First-principles data

Calculations on SrAg2O4 [I41/a] (at 300 K) with r²SCAN yield a lattice contribution to the thermal conductivity parallel to a of 13 W/mK, a κ$_{ph}$ ∥ b of 13 W/mK and a lattice part of the thermal conductivity along c of 16 W/mK. Calculations on Sc$_{3}$Te$_{2}$S$_{2}$ [C2/m, no. 12] (at 300 kelvin) with r²SCAN (remark: metallic, and in good metals electrons carry most of the heat; the lattice part leaves out scattering by electrons, so may be too high) yield a lattice heat conductivity of 6.0 W/mK, an isotopically pure lattice thermal conductivity of 6.1 W/mK, a lattice thermal conductivity at a grain size of 100 nm of 3.8 W/mK, a lattice thermal diffusivity (D$_{lat}$) of 3.7 mm²/s, a C$_{V}$ of 1.62 MJ/(m³ K) and a heat-capacity-weighted anharmonic phonon linewidth as a percentage of frequency of 1.3. Calculations on AgScSnSe$_{4}$ [Imma, no. 74] (at 300 kelvin) with r²SCAN+rVV10 yield a lattice contribution to the thermal conductivity parallel to a of 1.9 W/mK, a κ$_{ph}$ ∥ b of 1.8 W/mK and a lattice part of the thermal conductivity along c of 1.8 W/mK. Calculations on La$_{2}$O$_{2}$(SeO$_{4}$) [C2/c, no. 15] (at 600 kelvin) with r²SCAN yield a lattice heat conductivity of 2.0 W/mK, an isotopically pure lattice thermal conductivity of 2.0 W/mK, a lattice thermal conductivity at a grain size of 100 nm of 1.8 W/mK, a lattice thermal diffusivity (D$_{lat}$) of 0.76 mm²/s, a C$_{V}$ of 2.66 MJ/(m³ K) and a heat-capacity-weighted anharmonic phonon linewidth as a percentage of frequency of 4.6. Calculations on Rb$_{3}$Sc$_{2}$Cl$_{9}$ [R-3c, no. 167] (at 300 kelvin) with r²SCAN+rVV10 yield a lattice heat conductivity of 0.51 W/mK, an isotopically pure lattice thermal conductivity of 0.51 W/mK, a lattice thermal conductivity at a grain size of 100 nm of 0.48 W/mK, a lattice thermal diffusivity (D$_{lat}$) of 0.35 mm²/s, a C$_{V}$ of 1.44 MJ/(m³ K) and a heat-capacity-weighted anharmonic phonon linewidth as a percentage of frequency of 7.4. With r²SCAN+U, we obtain for TiVO$_{4}$ [C2/m, no. 12] (at 600 kelvin) a lattice heat conductivity of 4.7 W/mK, an isotopically pure lattice thermal conductivity of 4.7 W/mK, a lattice thermal conductivity at a grain size of 100 nm of 3.7 W/mK, a lattice thermal diffusivity (D$_{lat}$) of 1.5 mm²/s, a C$_{V}$ of 3.22 MJ/(m³ K) and a heat-capacity-weighted anharmonic phonon linewidth as a percentage of frequency of 4.9. With r²SCAN+U, we obtain for trigonal Fe$_{3}$B$_{7}$O$_{13}$Cl boracite (at 600 kelvin) a lattice contribution to the thermal conductivity parallel to a of 5.0 W/mK, a κ$_{ph}$ ∥ b of 5.0 W/mK and a lattice part of the thermal conductivity along c of 5.7 W/mK. With r²SCAN+rVV10, we obtain for ordered Sr$_{0.75}$Ca$_{0.25}$Te [Cmmm, no. 65] (at 300 kelvin) a lattice contribution to the thermal conductivity parallel to a of 7.2 W/mK, a κ$_{ph}$ ∥ b of 6.6 W/mK and a lattice part of the thermal conductivity along c of 7.7 W/mK. With r²SCAN+U, we obtain for MgMnO$_{2}$ [R-3m, no. 166] (at 600 kelvin) a lattice heat conductivity of 6.5 W/mK, an isotopically pure lattice thermal conductivity of 6.5 W/mK, a lattice thermal conductivity at a grain size of 100 nm of 5.2 W/mK, a lattice thermal diffusivity (D$_{lat}$) of 1.7 mm²/s, a C$_{V}$ of 3.85 MJ/(m³ K) and a heat-capacity-weighted anharmonic phonon linewidth as a percentage of frequency of 5.1. With r²SCAN, we obtain for Ca2N2F [C2/c] (at 600 K) (remark: metallic, and in good metals electrons carry most of the heat; the lattice part leaves out scattering by electrons, so may be too high) a lattice contribution to the thermal conductivity parallel to a of 3.1 W/mK, a κ$_{ph}$ ∥ b of 3.6 W/mK and a lattice part of the thermal conductivity along c of 4.5 W/mK. Calculations on Ca$_{2}$MgRuO$_{6}$ [P2$_{1}$/c, no. 14] (at 300 kelvin) with r²SCAN yield a lattice heat conductivity of 5.2 W/mK, an isotopically pure lattice thermal conductivity of 5.3 W/mK, a lattice thermal conductivity at a grain size of 100 nm of 3.8 W/mK, a lattice thermal diffusivity (D$_{lat}$) of 1.8 mm²/s, a C$_{V}$ of 2.86 MJ/(m³ K) and a heat-capacity-weighted anharmonic phonon linewidth as a percentage of frequency of 2.0. Calculations on BaAsF [Cmcm, no. 63] (at 300 kelvin) with r²SCAN+rVV10 (remark: metallic, and in good metals electrons carry most of the heat; the lattice part leaves out scattering by electrons, so may be too high) yield a lattice contribution to the thermal conductivity parallel to a of 3.6 W/mK, a κ$_{ph}$ ∥ b of 2.4 W/mK and a lattice part of the thermal conductivity along c of 4.2 W/mK.